formula	symmetry	functional	energy relative to the Fmmm order [meV/atom]
orthorhombic TlGaSeTe	Ima2, orthorhombic	MACE-MPA-0 (machine-learned potential)	-0.312
monoclinic ordered Sc0.75In0.25N	C2/c, monoclinic	GGA-PBE	-7.755